The (100) surface plane of In$_2$BP$_3$ (#119) (5.6 Å thick film) was studied in PBEsol+D3 (remark: doubtful), where its electron work function equals 4.88 eV.
Within PBEsol, the (11$\bar{2}$0) surface plane of Zr$_2$S (#164) (14.1 Å thick film) is found to have an electron work function of 3.40 eV.
Within LDA, the (110) surface plane of MgPdAuZn (#216) (6.6 Å thick film) is found to have an electron work function of 4.63 eV.
A (110) film of Sc$_2$CuS (roughly 10 angstroms thick, using the ordered phase's crystallographic axes, outermost scandium atoms replaced by yttrium) was studied in HSE06, where its electron work function equals 2.82 eV.
Within r²SCAN, substitutional As on the Se site (AsSe) in a sheet of beryllium selenide (As doping level: 3.12%) (remark: doubtful) is found to have an electron work function of 5.77 eV.
The (100) surface plane of Ti$_2$Pt (#139) (6.3 Å thick film) was studied in PBEsol, where its electron work function equals 3.70 eV.
The (10-10) surface of TaMo7 (R-3m) (3.9 Å film) was studied in HSE12s, where its electron work function equals 4.08 eV.
The (110) surface of LiTiFePt (F-43m) (4.2 Å film) was studied in PBEsol (remark: doubtful), where its electron work function equals 3.69 eV.
The (010) surface plane of hafnium diantimonide (#58) (3.7 Å thick film) was studied in SG4, where its electron work function equals 3.99 eV.
The (100) surface plane of CaAu$_2$GaAl (#129) (8.6 Å thick film) was studied in PBEsol, where its electron work function equals 4.03 eV.
The (010) surface plane of BaMg$_5$Pt$_2$ (#71) (12.2 Å thick film) was studied in PBEsol, where its electron work function equals 3.18 eV.
Within HSE06, a (110) film of Sr3MgIn2 (about 9 Å thick, with Al for the outermost In) is found to have an electron work function of 3.08 eV.
Within v2-sregTM, a (101) film of BaMg (roughly 12 Å in thickness, outermost Ba sites occupied by La) is found to have an electron work function of 3.32 eV.
Within LDA, the (110) surface of MgSc2Ni (P4/mmm) (9.0 Å film) is found to have an electron work function of 3.57 eV.
The (10$\bar{1}$0) surface plane of TaMnGe (#189) (5.6 Å thick film) was studied in PBEsol, where its electron work function equals 4.38 eV.
The (110) surface plane of IrRhZnSi (#216) (6.3 Å thick film) was studied in PBEsol, where its electron work function equals 5.08 eV.